First-principles data

Crystal & Symmetry & System & Method & Remark & Result \\
\hline
alpha-gallium nitride & - & Rh$_{i}$, charge +1, spin 1, about C3v symmetry, nucleus: N with 4 Ga at 1.92 to 2.13 Å and 1 Rh at 2.22 Å, 2.22 Å from the atom with the most spin, mean of 3 alike & PBEsol on HSE06 geometries & - & isotropic part of the nitrogen-14 hyperfine tensor 12.6 MHz; dipolar hyperfine coupling T of ¹⁴N (A∥ = A$_{iso}$ + 2T) 1.87 MHz; e²Qq/h (¹⁴N) 1.19 MHz; spin density integrated over the atom's Voronoi cell 0.072 electrons \\
wurtzite aluminum nitride & - & (N$_{i}$–N$_{i}$) defect complex, charge -1, spin 1/2, about C1 symmetry, nucleus: N with 2 N at 1.33 to 1.43 Å and 2 Al at 1.80 to 2.04 Å, part of the defect, 1.33 Å from the atom with the most spin & r²SCAN on HSE06 geometries & in a test radical the isotropic part was over 25% off the all-electron value & isotropic part of the nitrogen-14 hyperfine tensor 10.1 MHz; dipolar hyperfine coupling T of ¹⁴N (A∥ = A$_{iso}$ + 2T) 12.3 MHz \\
h-BN & P63/mmc & Al on B's site next to Si on B's site, at the measured lattice, charge 0, spin 1/2, about C1 symmetry, nucleus: N with 3 B at 1.44 to 1.45 Å, 3.12 Å from the atom with the most spin & PBEsol on HSE06 geometries & - & isotropic part of the nitrogen-14 hyperfine tensor 11.1 MHz; dipolar hyperfine coupling T of ¹⁴N (A∥ = A$_{iso}$ + 2T) 2.25 MHz; e²Qq/h (¹⁴N) 0.16 MHz; spin density integrated over the atom's Voronoi cell 0.056 electrons \\
beta-Si3N4 & P63/m & Ge on Si's site next to Ge on Si's site, charge -1, spin 1/2, about C1 symmetry, nucleus: N with 2 Si at 1.65 to 1.68 Å and 1 Ge at 1.91 Å, 1.91 Å from the atom with the most spin & PBEsol on HSE06 geometries & this charge is never the stable one & isotropic part of the nitrogen-14 hyperfine tensor 77.5 MHz; dipolar hyperfine coupling T of ¹⁴N (A∥ = A$_{iso}$ + 2T) 6.45 MHz; e²Qq/h (¹⁴N) -1.82 MHz; spin density integrated over the atom's Voronoi cell 0.152 electrons \\